{"formula": "Y2ZrP3", "sg": "I4/mmm, #139", "case": "+0.5% (001) biaxial strain", "xc": "rev-vdW-DF2", "cell volume per atom [A^3/atom]": 21}
{"formula": "La2CuC", "sg": "Immm, #71", "case": "in the La2RuC lattice", "xc": "hybrid DFT (HSE06)", "D(E) averaged from about 0.2 eV below to about 0.2 eV above EF [states/eV per atom]": 0.529, "Fermi-surface average of vF [10⁵ m/s]": 3.982}